Calculations on an O atom (bonded to 1 Ga and 3 Zn; 2.97 Å from the defect) at an O vacancy (charge 0; the missing O was bonded to 1 Ga and 2 Zn; nearest metals Ga at 1.5 Å, Zn at 1.5 Å, Zn at 1.8 Å, Ga at 3.1 Å and Zn at 3.2 Å) in amorphous Ga-Zn-O with Ga:Zn = 1:5 with DFT (r2SCAN) (remark: not checked against measurements; a learned potential made the glass; with the core hole its sign may differ) yield an initial-state ΔBE(O 1s) vs. the O mean in the defect-free film of 0.46 eV and an initial-state contribution to the O 1s binding energy shift, referenced to the same atom with no defect present of 0.14 eV.
With r²SCAN ΔSCF on r²SCAN+rVV10 geometries, we obtain for an N atom (in a molecule with no bond to the surface; bonded to 2 C and Hf; accepting an H bond from O; one of 3 alike) of intact adsorbed HfCp(NMe2)3 on α-cristobalite SiO₂(101) slab with single (Q3) silanols at a coverage of 4.9 nm⁻² (coverage = 0.61/nm2) (remark: not checked against measurements) a N 1s core-level shift (CLS) vs. N bonded to 2 C and Hf in gas-phase CpHf(NMe2)3, averaged over 3 such atoms of 0.74 eV, an initial state contribution to the N 1s XPS shift relative to N bonded to 2 C and Hf in HfCp(NMe2)3 vapour, mean of 3 such atoms of 1.27 eV and a final-state (screening) part of the N 1s shift relative to N bonded to 2 C and Hf in gaseous HfCp(NMe2)3, a mean over 3 such atoms of -0.53 eV.
With PBEsol on HSE06 geometries, we obtain for Mg on Zn's site next to W on In's site in InGaZnO4 in P2/m (Ga and Zn ordered in rows, charge +1, spin 1, on the In site with 6 O at a mean 2.19 Å, about C1 symmetry, nucleus: Zn with 4 O at 1.96 to 2.04 Å, 3.55 Å from the atom with the most spin) (remark: sensitive to the k-mesh) a ⁶⁷Zn quadrupolar coupling constant CQ of 7.63 MHz and a net spin within the atom's Voronoi cell of 0.002 electrons.
With rev-vdW-DF2, we obtain for the reaction Ni(tmeda)Cl2* → Ni(CH3N(CH2)CH2CH2N(CH3)CH3)Cl2* + H* on Al/Ni-terminated NiAl(110) precovered with 21.9 Ni per nm² (1.64 nm² cell, tmeda: tetramethylethylenediamine) (remark: this method missed its lab check on clean surfaces' barriers; the program warned about an electronic state; an adsorbed state may be short-lived) an activation energy from the adsorbed reactant of 0.70 eV.
With ωB97X-D3(BJ), we obtain for gaseous Hf(N(CH3)2)2CpCl a dipole moment μ of 3.11 D.
Calculations on vanadium substituting for Hf in HfO₂ in P4₂/nmc with DFT (r2SCAN) yield a N_unpaired (q = +1) of 0.0, a N_unpaired (q = 0) of 1, a N_unpaired (q = -1) of 2 and a N_unpaired (q = -2) of 3.
Calculations on near-interfacial V_O defect with one H atom added, a-HfO₂ on a-SiO₂ (a-SiO₂ side of interface 1, d = 1.5 Å) with hybrid DFT (HSE06) (remark: one site in one model; the passivant doesn't stay bonded at the defect; its depth differs with its charge; not checked against measurements) yield an energy to release H to an interstitial site 4.0 Å into amorphous SiO₂, Fermi level at the VBM of amorphous HfO₂ of 0.17 eV.
Calculations on a surface Al atom (bonded to 5 O, and to N of the adsorbate; 0.9 Å below the adsorbate-free surface's top heavy atom) beside reacted SiMe3(NMe2) (split into C4H12NSi (on Al and O) and CH3 (on Al)) on bare, unpassivated amorphous Al₂O₃ (coverage = 0.90/nm2) with PBEsol ΔSCF on r²SCAN+rVV10 geometries (remark: its lab check passed, but had no case like this; one small patch, and a learned potential made the glass; its calibration, in a metal, may not carry over; other products may be lower) yield an Al 2p3/2 core-level binding energy (CLBE, from the surface's pre-adsorption vacuum level, aligned to one measured peak) of 79.95 eV.
Calculations on the reaction Y* + 3 CH3OH(g) → Y vacancy holding 3 H + Y(OCH3)3(g) at a top Y atom (originally bonded to 5 O) on bare (111) facet of bixbyite-structured Y₂O₃ (1.94 nm² surface cell) with RPBE//r²SCAN+rVV10 (remark: r2SCAN+rVV10 missed its lab check on which materials etch) yield a net reaction energy per atom removed of 0.94 eV.
Calculations on Nb substituting for Al in ordered In₀.₂₅Al₀.₇₅P in P4̄3m (ordered phase of the alloy, optimal growth conditions for incorporation, chemical potentials of -1.45 eV (Nb) and -0.74 eV (Al) relative to their elemental references) with r²SCAN with HSE06 band edges (remark: not checked against measurements) yield a defect formation energy of the +2 charge state for EF at the valence band edge of 1.12 eV, a defect formation energy of the +1 charge state for EF at the valence band edge of 1.54 eV, a defect formation energy of the 0 charge state for EF at the valence band edge of 2.65 eV, a defect formation energy of the -1 charge state for EF at the valence band edge of 5.03 eV and an energy of defect formation with the Fermi level at the gap centre of 2.65 eV.
Calculations on Ti on Si's site next to a vacancy of N in β-Si3N4 in P63/m (on the N site with 3 Si neighbours at a mean 1.73 Å, net spin 0 μB at charge -1 and 1 μB at charge -2, in a metastable form at charge -2) with hybrid DFT (HSE06) yield a double acceptor level (−/2−) above Ev of 4.17 eV and a double acceptor level (−/2−) below Ec of 1.60 eV.
With HISS, we obtain for an interstitial H atom near the interface of Al₀.₅Ga₀.₅N strained in-plane to GaN(0001) (6.3 Å into the Al0.5Ga0.5N from interface 1, the Ga face, (0001), of GaN against Al0.5Ga0.5N, bonded to 1 Ga + 1 N at charge +1, bonded to 1 Al + 2 Ga at charge -1, Fermi level at the VBM of GaN, against H2 molecules) (remark: one site in one model; the H stays a proton, with its electrons on the stack's own atoms; not checked against measurements) a ΔEf, charge state 0 of 2.98 eV.
Calculations on an O atom (bonded to 3 Ga at 1.88 to 1.97 Å; 4.8 Å from the defect's centre; 1.4 Å into the β-Ga2O3 from the interface) at an O vacancy (charge 0; 6.0 Å into the β-Ga2O3 from the interface) in a stack of Al₂O₃ (amorphous) on Ga₂O₃(2̄01) (β phase) with HSE06 ΔSCF (remark: atoms' shifts narrowly missed their lab check; one small model of the interface; the glass has partly ordered) yield an O 1s binding energy shift with respect to the same atom without the defect of -0.05 eV.
With ωB97M-V/SMD//B3LYP-D4, we obtain for intermediate 2 of the aqueous SiF₃-NHSiH₃ + OH⁻ reaction (silicon nitride cluster model, Si–N cleavage) (4 further explicit waters, etchant at 1 mol/L, associative path; at this point: adduct) a Si–N(leaving group) Wiberg bond index of 0.44, a charge of the central Si in Knizia's intrinsic atomic orbital scheme of 1.98 e, an IAO-derived partial atomic charge on the N being displaced of -0.96 e and a bond order (Wiberg) of the new Si–O linkage of 0.83.
With rev-vdW-DF2//r²SCAN+rVV10, we obtain for the ligand transfer F* + BCl3 → Cl* + BFCl2, which hands Cl to a top Ba atom (originally bonded to 7 F) on (111) facet of BaF₂ (1.48 nm² surface cell) (remark: r2SCAN+rVV10 missed its lab check on barriers; a lower path may exist; a more strongly bound state lies off this path; the saddle may be that of another motion) an overall energy barrier, desorption included (largest energy rise from any state to any later state) of 0.63 eV.
With HISS, we obtain for a near-interface oxygen interstitial in SiO₂/4H-SiC(112̄0) (1.0 Å deep in the amorphous SiO₂ measured from interface #2, number of Si bonds 2 for charge +2 e and 2 for charge -2 e) (remark: one site in one model; a metastable level in HSE06; its rebonding leaves an atom further out short of a bond; the same calculation in HSE06 missed its lab check) a (0/-1) charge transition level above the VBM of 4H-SiC of 3.51 eV and a (-1/-2) charge transition level above the VBM of 4H-SiC of 2.28 eV.
With ωB97M-V//r²SCAN+rVV10, we obtain for the ligand transfer F* + AlCl3 → Cl* + AlFCl2, which hands Cl to a top In atom (originally bonded to 6 F) on (011̄2) facet of InF₃ (1.17 nm² surface cell) (remark: r2SCAN+rVV10 missed its lab check on barriers; a higher saddle may lie on the way; a lower path may exist) an activation barrier relative to the adsorbed state of 0.57 eV, an ETS relative to the separated reactants of -1.85 eV and a transition-state energy relative to the adsorbed products of 0.13 eV.
With LAK on r²SCAN geometries, we obtain for an O atom (bonded to 1 In and 3 Zn; to 1 In and 2 Zn without the defect; 3.79 Å from the defect) at an O vacancy (charge +2; the missing O was bonded to 2 In and 2 Zn; nearest metals Zn at 2.3 Å, Zn at 2.4 Å, In at 2.4 Å, In at 2.7 Å and Zn at 2.9 Å) in amorphous In-Zn-O with In:Zn = 1:5 (remark: such values missed their lab check; a learned potential made the glass) a ¹⁷O quadrupolar coupling constant C_Q of 4.26 MHz.
With transition-state theory on rev-vdW-DF2//r²SCAN+rVV10, we obtain for the etch step (*Si)SiF3 + Cl(g) → *Si• + SiClF3(g) (Cl• breaking the last Si-Si back bond; once the site has reacted with 2 F2) on Si(100)-(2×1) passivated with one F per dimer atom (two per dimer) (1.18 nm² surface cell) (remark: r2SCAN+rVV10 missed its lab check on barriers; a barrierless path may exist; semilocal DFT tends to lower or remove radicals' barriers) a log10 k (k in s⁻¹) at 25 °C, starting from the adsorbed state of 11.3 and a log10 k (k in s⁻¹) at 250 °C, starting from the adsorbed state of 11.7.
With DFT (r2SCAN), we obtain for Zr substituting for Nb in Nb₂N in P3̄1m (remark: not checked against measurements) a Zr impurity formation energy, referenced to bulk Zr and bulk Nb of -0.57 eV.
Calculations on the Mg-Mg pair (Mg_Si–Mg_Si) in 4H-SiC (4H polytype, charge 0, spin 2, on the hexagonal site of Si and the quasi-cubic site of Si, about C1 symmetry, nucleus: Mg with 4 C at 2.05 to 2.15 Å, part of the defect, 2.09 Å from the atom with the most spin) with hybrid DFT (HSE06) (remark: a state with opposed spins is lower; the ground state is unsure; the isotropic part lacks core polarization) yield a smallest-magnitude principal value of the ²⁵Mg hyperfine tensor of 1.72 MHz, a ²⁵Mg HFC principal component Aii (middle in magnitude) of 3.11 MHz and a ²⁵Mg principal hyperfine coupling constant of largest magnitude of 4.47 MHz.
Calculations on polar Pca2₁ Hf₀.₅Zr₀.₅O₂ with cation-site fractions of 3.12% La and 3.12% P (at zero stress, single quasirandom Hf₁₅Zr₁₅LaPO₆₄ supercell without domain walls, tensor axes: 1 long axis, 3 along P (P = 0 in fluorite)) with DFT (r2SCAN) (remark: not checked against measurements) yield a piezoelectric coefficient d33 of -1.3 pm/V, a piezoelectric coefficient d31 of -5.0 pm/V, a piezoelectric coefficient d32 of -2.1 pm/V, a piezoelectric coefficient d15 of -3.0 pm/V, a piezoelectric coefficient d24 of 8.0 pm/V and a clamped-film piezoelectric coefficient d33,f along c of -3.56 pm/V.
Calculations on the detachment of the hexafluoroacetylacetonato ligand from Ir(hfac)(CO)₂ to form Ir(CO)₂ on Ir(100) (reactant and both products adsorbed) (hfac: hexafluoroacetylacetonate) with harmonic transition-state theory on optB88-vdW//rev-vdW-DF2 (remark: the same calculation in rev-vdW-DF2 missed its lab check on barriers; the barrier may be too low, as DFT didn't follow the whole path; it probably has a faster way to split) yield a log10(kf/s⁻¹) at 200 °C of 3.3, a log10(kf/s⁻¹) at 300 °C of 5.0, a log10(kf/s⁻¹) at 400 °C of 6.3, a 300 °C reverse rate constant per site at unit coverages, log10(k/s⁻¹) of -1.2 and a log10 of the reactive sticking coefficient at 300 °C of 0.0.
Calculations on the Be-vacancy pair (Be_Ga–Vac_Ga) in α-GaN (charge -1, spin 3/2, about C1 symmetry, nucleus: Ga with 4 N at 1.93 to 1.95 Å, 3.93 Å from the atom with the most spin) with hybrid DFT (HSE06) yield a net spin within the atom's Voronoi cell of -0.003 electrons, a spin-up minus spin-down s occupation in the atom's PAW sphere of -0.005 electrons, a site-projected net spin of p character (PAW sphere) of -0.011 electrons and a d contribution to the site's PAW-sphere spin magnetisation of 0.010 electrons.